DFT results

SCAN+rVV10 run on Mg2Cd2HgSeTe4 in Cm, -3% biaxial strain in (010), no Poisson relaxation finished: ΔE vs. the undeformed cell = 20.43 meV atom⁻¹, mean in-plane stress (negative in compression) = -3.379 GPa
BLYP run on Mg2PN3 in Cmc21, +1% uniaxial strain along [001], other dimensions held finished: ΔE vs. the undeformed cell = 0.605 meV atom⁻¹, σ_uniaxial (tensile > 0) = 1.939 GPa
PET-OMat-S+D3(BJ) (machine-learned potential) run on Al3NP2 in P3m1, -3% biaxial strain in (0001), no Poisson relaxation finished: ΔE vs. the undeformed cell = 21.98 meV atom⁻¹, mean in-plane stress (negative in compression) = -7.399 GPa
GFN1-xTB (tight binding) run on fluorite-type cobalt disilicide in Fm-3m, (111) plane strained biaxially by -1% finished: ΔE vs. the undeformed cell = 1.861 meV atom⁻¹, mean in-plane stress (negative in compression) = -2.295 GPa